DFT results

SrCaNBr in P-3m1, on the lattice of SrCaNI
functional: DFT (PBEsol)
static dielectric constant: 19.9

ZnAl2O4 spinel in Fd-3m, under uniaxial strain of -0.75% in the [111] direction
functional: DFT (r2SCAN)
static dielectric constant: 8.5
expt.: unstrained ZnAl2O4 (spinel, Fd-3m): static permittivity = 8.71 (ceramic, microwave frequency, spark plasma sintered)

SiO2 in Ibam
functional: r2SCAN+D3(BJ)
static dielectric constant: 4.5
expt.: SiO2 (amorphous): static permittivity = 3.9 (298 K)

rhombohedral F3 Mo1 Na3 O3 in R3, ε_biax = -4.5% in the (0001) plane, all other strains zero
functional: DFT (r2SCAN)
static dielectric constant: 5.3

monoclinic Br3 Ca1 P1 Zn2 in Pm
functional: DFT (r2SCAN)
static dielectric constant: 10.0

monoclinic Cd1 Li1 Na1 O2 in C2/m
functional: DFT (PBEsol)
remark: doubtful
static dielectric constant: 11.6

Sr2AuP in Fm-3m
functional: SOGGA
remark: doubtful
static dielectric constant: 43.9

tetragonal Ge1 Hf2 O8 Sn1 in I-4m2
functional: r2SCAN+D3(BJ)-ATM
static dielectric constant: 21.7

monoclinic Ba1 Pb3 S6 Sr2 in C2/m
functional: DFT (PBEsol)
static dielectric constant: 28.2

tetragonal Al4 Ga1 P5 in I-4, biaxial ε∥ = +1%, (110) plane
functional: DFT (PBEsol)
static dielectric constant: 11.0

orthorhombic Lu1 O3 Y1 in Pnma, biaxial ε∥ = +4.5%, (001) plane
functional: DFT (PBEsol)
static dielectric constant: 34.7

SrCaMo2O8 in I-4
functional: DFT (r2SCAN)
static dielectric constant: 10.4

tetragonal Ag1 O2 Rb5 Te1 in P4/mmm
functional: r2SCAN+D4
static dielectric constant: 7.1

KAgO2 in C2/m
functional: DFT (PBEsol)
static dielectric constant: 8.1

monoclinic Cd1 O8 Sn3 Zn1 in Cm
functional: DFT (r2SCAN)
static dielectric constant: 10.8

β-BeO, under uniaxial strain of +4.5% in the [100] direction
functional: DFT (r2SCAN)
static dielectric constant: 7.1
expt.: unstrained BeO (P63mc): static permittivity = 6.6 (microwave)

tetragonal Ag1 Ga1 Ge1 Se4 in I-4
functional: DFT (PBEsol)
remark: doubtful
static dielectric constant: 12.4

tetragonal Ga2 Te4 Zn1 in P-42m, constrained to the ZnAl2Te4 lattice
functional: DFT (PBEsol)
remark: doubtful
static dielectric constant: 14.1

monoclinic Cs5 K3 S2 Se2 in Cm, under uniaxial strain of -1.2% in the [100] direction
functional: DFT (r2SCAN)
static dielectric constant: 6.7

CsScW2O8 in P-3m1
functional: DFT (r2SCAN)
static dielectric constant: 6.7

orthorhombic Ge2 S6 Sn1 in Fdd2
functional: DFT (PBEsol)
static dielectric constant: 8.0

monoclinic Ba5 Se2 Sr1 Te4 in C2/m
functional: DFT (r2SCAN)
static dielectric constant: 13.3

rhombohedral Br2 Cs1 Rb1 in R-3m
functional: DFT (PBEsol)
static dielectric constant: 5.6

orthorhombic In1 S1 in Pnnm, biaxial ε∥ = +0.5%, (001) plane
functional: DFT (PBEsol)
static dielectric constant: 18.7